HfZr2O6 (Pca2_1) | r²SCAN | enthalpy of formation -3.74 eV atom⁻¹
Nb3SbS6 (P-62m) | r2SCAN+rVV10 | volume per atom 20.3 A^3/atom
SrCdFe2O6 (R32) | r²SCAN | total magnetic moment per atom 0.00 μ_B/atom
TaMnSi2 (P2_1) | r²SCAN | calculated density 8.39 g/cm3 | E_compound − E_competing phases 191 meV atom⁻¹ | atomisation energy per atom 5.41 eV atom⁻¹ | D(E_F) 0.33 per eV per atom
Cu2SiO4 (Fddd) | PBEsol+DMFT at 600 K | minimum of the magnetic-ion character at the VBM and at the CBM (DMFT, 0 if gapless or if the gap is set by a wide band) 66 %
In3NbS6 (R-3m) | r2SCAN+rVV10 | enthalpy of formation -0.79 eV atom⁻¹
Au2HgIn (Pmmn) | r2SCAN+rVV10 | shear modulus 16 GPa | elastic modulus 44 GPa
La12Cu5AlSi3Se9S19 (P1) | rev-vdW-DF2 | enthalpy of formation -1.63 eV atom⁻¹
Na2Cd2OTe2 (I4/mmm) | GGA-PBEsol | K_0 42 GPa
double perovskite Sr2NiIrO6 (P2_1/c) | r2SCAN+U | K_0 151 GPa
ordered In2.5Al0.5O2 (R-3m) | r²SCAN | calculated density 6.84 g/cm3 | E_compound − E_competing phases 203 meV atom⁻¹ | atomisation energy per atom 4.09 eV atom⁻¹ | D(E_F) 0.15 per eV per atom
V8Ru16ZnGe7 (Fm-3m), double counting: fixed, bands: r2scan, kelvin: 600 | r2SCAN+DMFT at 600 K with a fixed double counting, paramagnetic | PM-state E_gap (DMFT) 0.0 eV | largest PM-state long-lived site magnetic moment along one axis calculated with DMFT 0.56 Bohr magnetons | largest instantaneous local magnetic moment along one axis from DMFT 1.84 Bohr magnetons
Sc2Ge5 (Pmmn) | r²SCAN | enthalpy of formation -0.47 eV atom⁻¹
Mo3Fe (Pm-3n) | r²SCAN | K_0 242 GPa
WMo2N3 (P-31m) | r²SCAN | volume per atom 11.0 A^3/atom
MgCo3Zn2 (P-62m) | r²SCAN | calculated bandgap 0.00 eV